Computed values

## YInGaAlN4 (Cm)
DFT (PBE) results
remark: doubtful: it includes the strain energy of another functional's geometry
mixing energy relative to In₂GaAlN₄ and Y₂GaAlN₄ in the Cm structure: 6.635 meV atom⁻¹